Computed values

Si vacancy on Ni/Si-terminated δ-Ni2Si(001), bulk-truncated surface, most stable termination
functional: r2SCAN
remark: this method missed its lab check on pure metals' adatoms; its lowest form is Si vacancy plus Ni vacancy plus Ni adatom; a lower path may exist; a lower form of the defect may exist; may not be converged with the cell's size; this ideal face wouldn't be stable in equilibrium
migration barrier (across [010]): 1.26 eV
saddle-point energy relative to the unreconstructed defect (across [010]): 1.11 eV

alpha-quartz SiO2 (P3221), interstitial Si, charge +3, spin 1/2, about C1 symmetry, nucleus: O with 2 Si at 1.60 to 1.64 Å, 3.02 Å from the atom with the most spin
functional: HSE06
remark: this charge is never the stable one
isotropic ¹⁷O hyperfine coupling a: -27.7 MHz
axial ¹⁷O hyperfine coupling b (A∥ = a + 2b): -4.05 MHz
quadrupole coupling eQVzz/h of ¹⁷O: -5.04 MHz
field-gradient asymmetry η: 0.47
net spin on the atom (in its Voronoi cell): 0.037 electrons
net s spin on the atom (in its PAW sphere): 0.003 electrons